Computed values

polar orthorhombic (Pca21) ZrO2, clamped to the polar phase's (011) plane at -1% biaxial strain, in its own lowest orientation
functional: DFT (LDA)
remark: not checked against measurements
pseudocubic lattice parameter, shortest axis: 5.019 Å
intermediate axis length of the pseudocubic unit cell: 5.026 Å
longest pseudocubic lattice constant: 5.161 Å

tetragonal P42/nmc Hf0.5Zr0.5O2 with Li substituting 6.25% of the cation sites and charge-compensating vacancies on 4.69% of the O sites, fully relaxed, single Hf15Zr15Li2O61 SQS
functional: DFT-PBEsol
remark: not checked against measurements; the tetragonal cell is distorted, and is tetragonal only on average; nearer to cubic than to tetragonal
pseudocubic lattice parameter, shortest axis: 5.080 Å
intermediate axis length of the pseudocubic unit cell: 5.102 Å
longest pseudocubic lattice constant: 5.120 Å

antipolar orthorhombic (Pbca) ZrO2 with N on 3.12% of the anion sites and Cl on 3.12% of the anion sites, stress-free, Zr32O60N2Cl2 cell
functional: DFT (LDA)
remark: not checked against measurements
pseudocubic lattice parameter, shortest axis: 5.023 Å
intermediate axis length of the pseudocubic unit cell: 5.064 Å
longest pseudocubic lattice constant: 5.239 Å

antipolar orthorhombic (Pbca) HfO2 with Al on 6.25% of the cation sites and Ta on 6.25% of the cation sites, clamped to the polar phase's (001) plane at 0% biaxial strain, in its own lowest orientation, one quasi-random Hf28Al2Ta2O64 cell
functional: DFT-r2SCAN
remark: not checked against measurements
pseudocubic lattice parameter, shortest axis: 4.991 Å
intermediate axis length of the pseudocubic unit cell: 5.016 Å
longest pseudocubic lattice constant: 5.256 Å

antipolar orthorhombic (Pbca) Hf0.5Zr0.5O2 with Y on 3.12% of the cation sites and H on 1.56% of the anion sites, stress-free, one quasi-random Zr16Hf15YO63H cell
functional: DFT (LDA)
remark: not checked against measurements
pseudocubic lattice parameter, shortest axis: 4.976 Å
intermediate axis length of the pseudocubic unit cell: 5.027 Å
longest pseudocubic lattice constant: 5.197 Å

Al-doped m-ZrO2 (P21/c, 6.25% cation substitution, 1.56% of O sites vacant for charge compensation, dopants filling successive cation planes normal to the polar-phase c axis), Zr30Al2O63 supercell, zero stress
functional: DFT-PBEsol
remark: not checked against measurements
pseudocubic lattice parameter, shortest axis: 5.117 Å
intermediate axis length of the pseudocubic unit cell: 5.180 Å
longest pseudocubic lattice constant: 5.296 Å

antipolar orthorhombic (Pbca) HfO2 with uncompensated vacancies on 3.12% of the O sites, clamped to the polar phase's (111) plane at +2% biaxial strain, in its own lowest orientation, Hf32O62 cell
functional: r2SCAN+rVV10
remark: not checked against measurements
pseudocubic lattice parameter, shortest axis: 5.046 Å
intermediate axis length of the pseudocubic unit cell: 5.066 Å
longest pseudocubic lattice constant: 5.266 Å

polar Pca2₁ Hf0.5Zr0.5O2 containing Ca on 6.25% of cation sites together with compensating O-site vacancies on 3.12% of O sites, Hf15Zr15Ca2O62 SQS supercell, one configuration, matched to the polar phase's (111) plane at 0% biaxial strain, own lowest-energy orientation
functional: DFT (LDA)
remark: not checked against measurements
pseudocubic lattice parameter, shortest axis: 5.005 Å
intermediate axis length of the pseudocubic unit cell: 5.059 Å
longest pseudocubic lattice constant: 5.196 Å

Hf0.5Zr0.5O2 in the antipolar orthorhombic Pbca structure with a non-compensated O vacancy content of 1.56% (per O site), Hf16Zr16O63 SQS supercell, one configuration, matched to the polar phase's (111) plane at 0% biaxial strain, own lowest-energy orientation
functional: r2SCAN+rVV10
remark: not checked against measurements
pseudocubic lattice parameter, shortest axis: 5.022 Å
intermediate axis length of the pseudocubic unit cell: 5.057 Å
longest pseudocubic lattice constant: 5.243 Å

Al-P co-doped m-Hf0.5Zr0.5O2 (P21/c), 3.12 cat% Al and 3.12 cat% P, fully relaxed, single Hf15Zr15AlPO64 SQS
functional: DFT-HSE06
remark: not checked against measurements
pseudocubic lattice parameter, shortest axis: 5.118 Å
intermediate axis length of the pseudocubic unit cell: 5.156 Å
longest pseudocubic lattice constant: 5.349 Å

Ti-doped tetragonal Hf0.5Zr0.5O2 (P42/nmc) with 12.5% of the cation sites substituted, Hf14Zr14Ti4O64 SQS supercell, one configuration, matched to the polar phase's (001) plane at -2% biaxial strain, own lowest-energy orientation
functional: DFT-r2SCAN
remark: not checked against measurements; the tetragonal cell is distorted, and is tetragonal only on average
pseudocubic lattice parameter, shortest axis: 4.909 Å
intermediate axis length of the pseudocubic unit cell: 5.161 Å
longest pseudocubic lattice constant: 5.305 Å

antipolar o-HfO2 (Pbca) with 12.5% Tb cation substitution compensated by 3.12% vacancies on the O sublattice, fully relaxed, single Hf28Tb4O62 SQS
functional: DFT-PBEsol
remark: not checked against measurements
pseudocubic lattice parameter, shortest axis: 5.045 Å
intermediate axis length of the pseudocubic unit cell: 5.111 Å
longest pseudocubic lattice constant: 5.246 Å

t-Hf0.5Zr0.5O2 (space group P42/nmc) with 6.25% of the anion sites occupied by Se, fully relaxed, single Hf16Zr16O60Se4 SQS
functional: DFT-PBEsol
remark: not checked against measurements; the tetragonal cell is distorted, and is tetragonal only on average
pseudocubic lattice parameter, shortest axis: 5.139 Å
intermediate axis length of the pseudocubic unit cell: 5.182 Å
longest pseudocubic lattice constant: 5.346 Å

polar Pca2₁ Hf0.5Zr0.5O2 containing Gd on 12.5% of cation sites together with compensating O-site vacancies on 3.12% of O sites, Hf14Zr14Gd4O62 SQS supercell, one configuration, matched to the polar phase's (001) plane at +2% biaxial strain, own lowest-energy orientation
functional: DFT-PBEsol
remark: not checked against measurements
pseudocubic lattice parameter, shortest axis: 5.023 Å
intermediate axis length of the pseudocubic unit cell: 5.182 Å
longest pseudocubic lattice constant: 5.362 Å

Al,H-codoped monoclinic Hf0.5Zr0.5O2 (P21/c) with Al on 6.25% of cation sites and H on 3.12% of anion sites, fully relaxed, single Hf15Zr15Al2O62H2 SQS
functional: DFT (LDA)
remark: not checked against measurements
pseudocubic lattice parameter, shortest axis: 5.069 Å
intermediate axis length of the pseudocubic unit cell: 5.123 Å
longest pseudocubic lattice constant: 5.214 Å

antipolar orthorhombic Pbca ZrO2 with cation fractions of 9.38% gallium and 9.38% vanadium, fully relaxed, single Zr26Ga3V3O64 SQS
functional: DFT-PBEsol
remark: not checked against measurements
pseudocubic lattice parameter, shortest axis: 4.986 Å
intermediate axis length of the pseudocubic unit cell: 5.054 Å
longest pseudocubic lattice constant: 5.212 Å